| formula | system | functional | remark | result |
|---|---|---|---|---|
| Si44N62H26 supercell representing amorphous SiN:H with 20 at% H | one He atom, diffusion bottleneck in one simulation cell, ring of 8 Si + 8 N, center 1.79 Å from the nearest unperturbed host atom, closest contact d(He–H) = 1.99 Å | r2SCAN+rVV10 | not checked against measurements; the glass is a bond-switching model | permeation barrier (highest point on the lowest-barrier path through the glass, relative to the free gas) 0.69 eV; migration barrier from the lowest-energy site to the highest saddle point on the most favorable path through the glass 0.63 eV; ZPE correction to the activation energy of permeation 0.06 eV |
| hydrogenated amorphous silicon-carbon alloy (a-SiC:H) with 42 at.% H (model composition Si40C44H60) | one Ar atom | PBE0-D3(BJ) on r2SCAN+rVV10 geometries | not checked against measurements; the glass is a bond-switching model; in some cells the top is approximate, as no saddle converged | 5-cell median of the bottleneck energy on the easiest permeation path through the glass, relative to the permeant in vacuum 2.12 eV; median migration energy E_m of 5 model cells (deepest site to the peak of the lowest-barrier path across the glass) 1.87 eV |